First-principles data

α-cristobalite SiO2(101) with 4.9 F per nm², ligand transfer F* + HCl → Cl* + HF, which hands Cl to a top Si atom (originally bonded to 3 O and 1 F), 1.63 nm² cell by ωB97M-V//r²SCAN+rVV10 (remark: r2SCAN+rVV10 missed its lab check on barriers) => energy barrier from the adsorbed state 1.90 eV, apparent activation barrier relative to the separated reactants 1.70 eV, E$_{TS}$ − E$_{products}$(ads) 1.40 eV, largest cumulative energy rise from any state to a later one on the reaction and desorption pathway 1.90 eV
H-terminated Si(110) with one H per top-layer Si atom, etch step I(g) → I (on its neighbour Si), with the surface's Si-Si parted (the first reaction of I• near the Si-Si chain bond of (*Si)(*SiH)2SiI), 1.25 nm² cell by HSE06-D3(BJ)//r²SCAN+rVV10 with a CCSD(T) cluster correction (remark: this method missed its lab check on barriers; a barrierless path may exist; another bond may react more easily; semilocal DFT tends to lower or remove radicals' barriers) => energy barrier from the adsorbed state 0.31 eV, barrier height for the reverse reaction 0.28 eV